Simulation summary

Compound, Symmetry, Case, Method, Result
Zn4B6O13, I-43m, at 600 K, DFT (r2SCAN), lattice thermal conductivity 13 W/(m K); lattice thermal conductivity in 100 nm grains 6.7 W/(m K); lattice thermal diffusivity 3.4 mm²/s; heat capacity weighted anharmonic linewidth percent of frequency 1.9
CaZrFe4Si4, P4/mmm, -, r2SCAN + SOC, "orbital moments (spins along c, Zr) 0.008 μB; orbital moments (spins along c, Fe) 0.064 μB; orbital moments (spins along a, Zr) 0.011 μB; orbital moments (spins along a, Fe) 0.059 μB"
Sr2Pt3AuGa4, P-4m2, -, DFT (r2SCAN), quadrupole coupling size (Au) 263 MHz; highest NQR line (Au) 132 MHz
Bi3InS6, R3m, free holes, HSE06 + SOC, Seebeck coefficient at 900 K (doping 1e+18 per cm³) 290 μV/K